Calculated properties

According to r2SCAN, orthorhombic NiPt$_4$Al (Cmmm, No. 65) has an abs. cross section per particle volume (small sphere in water, 400–700 nm) of 14 μm²/μm³ and an abs. cross section per particle volume (small sphere in water, 700–1350 nm) of 3.3 μm²/μm³. At the r2SCAN+rVV10 level, tetragonal CaAg$_2$BiSb (P4/nmm, No. 129) shows an abs. cross section per particle volume (small sphere in water, 400–700 nm) of 12 μm²/μm³ and an abs. cross section per particle volume (small sphere in water, 700–1350 nm) of 9.1 μm²/μm³. According to r2SCAN, monoclinic VNi$_4$Zn (C2/m, No. 12) has an abs. cross section per particle volume (small sphere in water, 400–700 nm) of 12 μm²/μm³ and an abs. cross section per particle volume (small sphere in water, 700–1350 nm) of 3.4 μm²/μm³. At the r2SCAN level, orthorhombic ScAg$_6$Al$_6$ (Immm, No. 71) shows an abs. cross section per particle volume (small sphere in water, 400–700 nm) of 12 μm²/μm³ and an abs. cross section per particle volume (small sphere in water, 700–1350 nm) of 3.9 μm²/μm³. According to r2SCAN, monoclinic Ta$_5$Rh (C2/m, No. 12) has an abs. cross section per particle volume (small sphere in water, 400–700 nm) of 13 μm²/μm³ and an abs. cross section per particle volume (small sphere in water, 700–1350 nm) of 3.5 μm²/μm³. According to r2SCAN, tetragonal ThPd$_6$Hg (P4/mmm, No. 123) has an abs. cross section per particle volume (small sphere in water, 400–700 nm) of 11 μm²/μm³ and an abs. cross section per particle volume (small sphere in water, 700–1350 nm) of 5.9 μm²/μm³. According to r2SCAN, monoclinic Ba$_2$Au$_6$ZnSn (C2/m, No. 12) has an abs. cross section per particle volume (small sphere in water, 400–700 nm) of 28 μm²/μm³ and an abs. cross section per particle volume (small sphere in water, 700–1350 nm) of 5.1 μm²/μm³. According to r2SCAN+rVV10, trigonal PtBi$_2$ (P31m, No. 157) has an abs. cross section per particle volume (small sphere in water, 400–700 nm) of 11 μm²/μm³ and an abs. cross section per particle volume (small sphere in water, 700–1350 nm) of 3.6 μm²/μm³. At the r2SCAN level, orthorhombic Sr$_3$Pd$_3$Ga$_2$ (Cmcm, No. 63) shows an abs. cross section per particle volume (small sphere in water, 400–700 nm) of 29 μm²/μm³ and an abs. cross section per particle volume (small sphere in water, 700–1350 nm) of 5.3 μm²/μm³. According to r2SCAN, tetragonal BaZn$_2$InSn (P4/nmm, No. 129) has an abs. cross section per particle volume (small sphere in water, 400–700 nm) of 12 μm²/μm³ and an abs. cross section per particle volume (small sphere in water, 700–1350 nm) of 6.7 μm²/μm³. According to r2SCAN, VCoNi2 (P4/mmm) has an abs. cross section per particle volume (small sphere in water, 400–700 nm) of 7.4 μm²/μm³ and an abs. cross section per particle volume (small sphere in water, 700–1350 nm) of 2.4 μm²/μm³. According to r2SCAN, orthorhombic YRhGa$_4$ (Pmma, No. 51) has an abs. cross section per particle volume (small sphere in water, 400–700 nm) of 10 μm²/μm³ and an abs. cross section per particle volume (small sphere in water, 700–1350 nm) of 2.8 μm²/μm³.